Computed values

Formula	System	Functional	Remark	¹⁷O quadrupole coupling C_Q (eQV_zz/h) [MHz]
amorphous InGaZnO4	O atom (bonded to 3 In; 3.22 Å from the defect) at interstitial H (charge -1; as H on metal; nearest metals In at 1.8 Å, Zn at 2.0 Å, In at 2.2 Å, In at 2.7 Å and Zn at 2.8 Å)	HSE06 on r2SCAN geometries	such values missed their lab check; a learned potential made the glass; usually not the lowest form at this charge	5.85